Calculated properties

a bcc Mo bicrystal with Cl at its Σ3 (110) twist boundary (energetically preferred site, 0.84 nm² of boundary area per solute atom) was studied in r²SCAN, where its d_min(Cl-Mo) at the Cl solute equals 2.44 Å, its QTAIM charge of the Cl solute equals -0.80 e and its V_Voronoi of the Cl solute equals 15.9 Å3.